{"compound": "wurtzite ZnS with Mg on 41.7% of the cation sites", "system": "stress-free, one quasi-random Zn28Mg20S48 cell", "method": "r2SCAN+rVV10", "remark": "not checked against measurements", "longitudinal wave velocity along the c axis at constant electric displacement [km s⁻¹]": 6.21}
{"compound": "zircon (ZrSiO4)", "system": "F_O–P_Si complex, charge 0, atom: P with 3 O at 1.57 to 1.59 Å and 1 Si at 2.34 Å, part of the defect", "method": "HSE06 ΔSCF on r2SCAN geometries", "remark": "such values missed their lab check, which had only other elements", "P 2p core-level shift with respect to P_Si in the +1 charge state [eV]": -2.42}